DFT results

BiFeO3 in R-3c | vdW-DF-cx | electronic density of states near the Fermi level (within about 0.2 eV): 0.606 states/eV per atom | spin polarization near the Fermi level: -68.30 % | max. atomic spin moment ms: 2.716 μ_B [experiment: BiFeO3 (R3c): ordered moment 3.8 μB (for Fe, approximate)]
Y3RuAl3Sn2 in #189 | rev-vdW-DF2 | electronic density of states near the Fermi level (within about 0.2 eV): 0.396 states/eV per atom
Pt3Ni3Ge2Si in P-62m | PBEsol | electronic density of states near the Fermi level (within about 0.2 eV): 0.286 states/eV per atom | shear modulus (VRH average): 60.19 GPa | isotropic Young's modulus in the Voigt–Reuss–Hill (VRH) scheme: 165.0 GPa | stiffness matrix element C11: 283.0 GPa | stiffness matrix element C12: 168.4 GPa | stiffness matrix element C13: 190.4 GPa
Pt2NiCuAl2 in #160, +6.75% shear strain between [1-100] and [11-20] | AM05 | electronic density of states near the Fermi level (within about 0.2 eV): 0.531 states/eV per atom | elastic strain energy: 2.827 meV per atom | σ_shear: 0.926 GPa
HfPtCuIn in #216 | PBEsol | electronic density of states near the Fermi level (within about 0.2 eV): 0.372 states/eV per atom | ⟨vF⟩: 4.676 10⁵ m/s | shear modulus (VRH average): 39.52 GPa | isotropic Young's modulus in the Voigt–Reuss–Hill (VRH) scheme: 109.8 GPa | stiffness matrix element C11: 181.7 GPa | stiffness matrix element C12: 156.2 GPa
Ti4AsN2S in #187 | PBEsol | electronic density of states near the Fermi level (within about 0.2 eV): 0.336 states/eV per atom | shear modulus (VRH average): 132.0 GPa | isotropic Young's modulus in the Voigt–Reuss–Hill (VRH) scheme: 324.0 GPa | stiffness matrix element C11: 343.0 GPa | stiffness matrix element C12: 104.9 GPa | stiffness matrix element C13: 132.1 GPa
Ta2NbWRu2 in #65, +3% uniaxial strain along [001] | LDA | electronic density of states near the Fermi level (within about 0.2 eV): 0.685 states/eV per atom
MgIrRhAl in #216 | MS1 | electronic density of states near the Fermi level (within about 0.2 eV): 0.246 states/eV per atom | ⟨vF⟩: 10.05 10⁵ m/s | Drude plasma energy ħω_p averaged over directions: 6.816 eV | ⟨ρλ⟩ (orientational average): 10.58 10⁻¹⁶ Ω m²
MnAu2Ga in #225, +1.2% uniaxial strain along [110] | WC | electronic density of states near the Fermi level (within about 0.2 eV): 0.427 states/eV per atom | ⟨vF⟩: 7.717 10⁵ m/s | spin polarization near the Fermi level: -19.77 % | max. atomic spin moment ms: 3.881 μ_B
BaCuSn3 in #107, -0.5% biaxial strain in the (100) plane | BEEF-vdW | electronic density of states near the Fermi level (within about 0.2 eV): 0.307 states/eV per atom | elastic strain energy: 0.290 meV per atom | mean in-plane stress (negative in compression): -0.242 GPa
Sc3S4 in I4/mmm, -1.6% biaxial strain in the (100) plane | BEEF-vdW | electronic density of states near the Fermi level (within about 0.2 eV): 0.291 states/eV per atom | elastic strain energy: 7.033 meV per atom | mean in-plane stress (negative in compression): -3.572 GPa
HfNiCuSi2 in #119 | r²SCAN | electronic density of states near the Fermi level (within about 0.2 eV): 0.246 states/eV per atom
ZrV4W in #216 | PBEsol (remark: doubtful: the average over energy may be far from the value at the Fermi level itself, and can even change the other way) | electronic density of states near the Fermi level (within about 0.2 eV): 1.445 states/eV per atom
TiCoAl in I4mm, -1.5% uniaxial strain along [001], other dimensions held | WC | electronic density of states near the Fermi level (within about 0.2 eV): 0.955 states/eV per atom | ⟨vF⟩: 2.219 10⁵ m/s
NbRuNiAl in #119, at 6 GPa | HSE06 | electronic density of states near the Fermi level (within about 0.2 eV): 0.105 states/eV per atom
Rh4Ni in #87, at 5 GPa | LDA (VWN) | electronic density of states near the Fermi level (within about 0.2 eV): 1.477 states/eV per atom